Simulation summary

| Crystal | Symmetry | Functional | Result |
|---|---|---|---|
| Al₄Fe₃Mn₂ | #139 | r²SCAN | density 5.48 g/cc; energy above the convex hull of competing phases 55 meV per atom; cohesion energy 4.09 eV per atom; N(E_F) 0.55 per eV per atom |
| GdK₃I₆ | #5 | an estimate of Ce³⁺'s light (r2SCAN+U ΔSCF and a learned potential's force constants, scaled to measurement) | est. Ce(III) 5d-to-4f transition energy in emission 3.14 eV |